| compound | symmetry | system | theory | remark | result |
|---|---|---|---|---|---|
| Al3 Sc1 | Pm-3m | L12 structure, in shear on (111) along [1-10], other stresses relaxed | RPBE | - | shear stress (true) at 20% applied shear strain 6.82 GPa; shear stress (true) at 21% applied shear strain 6.82 GPa; shear stress (true) at 22.8% applied shear strain 6.58 GPa; shear stress (true) at 24.5% applied shear strain 5.69 GPa |
| N1 Zr1 | Fm-3m | (001)[110] shear loading, all other σ_ij = 0 | r²SCAN | - | shear stress (true) at 21% applied shear strain 26.0 GPa; shear stress (true) at 24.5% applied shear strain 28.5 GPa; shear stress (true) at 28% applied shear strain 29.6 GPa; shear stress (true) at 31.5% applied shear strain 29.4 GPa; shear stress (true) at 35% applied shear strain 27.9 GPa |
| La2 O3 | P-3m1 | A-type structure, in shear on (0001) along [-12-10], other stresses relaxed | RPBE | the indices depend on the axes' setting, which may be turned 180° about c from the usual one | shear stress (true) at 40.2% applied shear strain 4.09 GPa; shear stress (true) at 42% applied shear strain 3.95 GPa |
| B2 Zr1 | P6/mmm | AlB2-type, (11-22)[-1-123] shear, other stress components relaxed | RPBE | - | shear stress (true) at 21% applied shear strain 32.7 GPa; shear stress (true) at 24.5% applied shear strain 35.9 GPa; shear stress (true) at 28% applied shear strain 38.0 GPa; shear stress (true) at 31.5% applied shear strain 38.6 GPa; shear stress (true) at 35% applied shear strain 38.3 GPa; shear stress (true) at 38.5% applied shear strain 37.8 GPa |
| As1 Ga1 | F-43m | periodically ordered alloy containing 1 Al_Ga per 4 Ga lattice sites, neutral Ga3AlAs4 supercell, space group P-43m, (111)[11-2] shear, all other stress components relaxed | r²SCAN | - | shear stress (true) at 21% applied shear strain 5.43 GPa; shear stress (true) at 24.5% applied shear strain 5.84 GPa; shear stress (true) at 28% applied shear strain 6.14 GPa; shear stress (true) at 31.5% applied shear strain 6.35 GPa; shear stress (true) at 35% applied shear strain 6.38 GPa; shear stress (true) at 38.5% applied shear strain 6.37 GPa |
| Al1 Ni1 | Pm-3m | (123)[-1-11] shear loading, all other σ_ij = 0 | GGA-PBEsol | - | shear stress (true) at 21% applied shear strain 6.21 GPa; shear stress (true) at 24.5% applied shear strain 6.92 GPa; shear stress (true) at 28% applied shear strain 7.40 GPa; shear stress (true) at 31.5% applied shear strain 8.00 GPa; shear stress (true) at 35% applied shear strain 8.23 GPa; shear stress (true) at 38.5% applied shear strain 8.43 GPa |
| Ga1 N1 | P63mc | wurtzite, (10-10)[-12-10] shear, all other stress components relaxed | r²SCAN | - | shear stress (true) at 21% applied shear strain 19.0 GPa; shear stress (true) at 24.5% applied shear strain 20.3 GPa; shear stress (true) at 28% applied shear strain 20.7 GPa; shear stress (true) at 31.5% applied shear strain 20.2 GPa |
| Al1 N1 | P63mc | wurtzite, (11-22)[-1-123] shear, all other stress components relaxed | r²SCAN | - | shear stress (true) at 1.4% applied shear strain 1.99 GPa; shear stress (true) at 3.5% applied shear strain 4.96 GPa; shear stress (true) at 7% applied shear strain 9.69 GPa; shear stress (true) at 10.5% applied shear strain 13.9 GPa; shear stress (true) at 14% applied shear strain 17.5 GPa; shear stress (true) at 17.5% applied shear strain 20.1 GPa |
| N1 Ta1 | P-6m2 | WC-type, (11-22)[-1-123] shear, other stress components relaxed | RPBE | - | shear stress (true) at 1.4% applied shear strain 3.81 GPa; shear stress (true) at 3.5% applied shear strain 9.69 GPa; shear stress (true) at 7% applied shear strain 19.8 GPa; shear stress (true) at 10.5% applied shear strain 30.2 GPa; shear stress (true) at 14% applied shear strain 40.3 GPa; shear stress (true) at 17.5% applied shear strain 50.0 GPa |
| Ta | Im-3m | (112)[11-1] shear loading, all other σ_ij = 0 | RPBE | - | shear stress (true) at 1.4% applied shear strain 0.74 GPa; shear stress (true) at 3.5% applied shear strain 1.92 GPa; shear stress (true) at 7% applied shear strain 3.70 GPa; shear stress (true) at 8.8% applied shear strain 4.28 GPa; shear stress (true) at 10.5% applied shear strain 4.42 GPa |
| Si | Fd-3m | periodically ordered alloy containing 1 Te_Si per 16 Si lattice sites, neutral Si15Te supercell, space group F-43m, (111)[11-2] shear, all other stress components relaxed | GGA-PBEsol | - | shear stress (true) at 1.4% applied shear strain 0.41 GPa; shear stress (true) at 3.5% applied shear strain 0.91 GPa; shear stress (true) at 5.2% applied shear strain 1.25 GPa; shear stress (true) at 5.7% applied shear strain 1.32 GPa |
| O2 Si1 | P3121 | low-quartz structure, shear plane (01-11), shear direction [-12-1-3], all other stresses zero | r²SCAN | the indices depend on the axes' setting, which may be turned 180° about c from the usual one | shear stress (true) at 21% applied shear strain 6.90 GPa; shear stress (true) at 24.5% applied shear strain 8.47 GPa; shear stress (true) at 28% applied shear strain 10.2 GPa; shear stress (true) at 31.5% applied shear strain 11.7 GPa; shear stress (true) at 35% applied shear strain 13.3 GPa; shear stress (true) at 38.5% applied shear strain 14.6 GPa |
| Li1 O3 Ta1 | R3c | LiNbO3-type, (01-12)[01-1-1] shear, other stress components relaxed | RPBE | - | shear stress (true) at 9.6% applied shear strain 6.49 GPa |
| Al2 O3 | R-3c | corundum prototype, shear system (11-20)[1-100], all other strains free to relax | GGA-PBEsol | - | shear stress (true) at 1.4% applied shear strain 2.14 GPa; shear stress (true) at 3.5% applied shear strain 5.32 GPa; shear stress (true) at 7% applied shear strain 10.3 GPa; shear stress (true) at 10.5% applied shear strain 14.7 GPa; shear stress (true) at 14% applied shear strain 18.0 GPa |
| C1 Si1 | P63mc | 4H structure, (11-22)[11-2-3] shear strain applied, other strain components free to relax | r²SCAN | - | shear stress (true) at 21% applied shear strain 44.0 GPa; shear stress (true) at 24.5% applied shear strain 50.4 GPa; shear stress (true) at 28% applied shear strain 55.5 GPa; shear stress (true) at 29.8% applied shear strain 57.1 GPa; shear stress (true) at 31.5% applied shear strain 58.1 GPa; shear stress (true) at 33.2% applied shear strain 57.2 GPa |
| C | Fd-3m | (111)[-1-12] shear loading, all other σ_ij = 0 | GGA-PBEsol | - | shear stress (true) at 21% applied shear strain 110.3 GPa; shear stress (true) at 24.5% applied shear strain 125.6 GPa; shear stress (true) at 28% applied shear strain 134.0 GPa |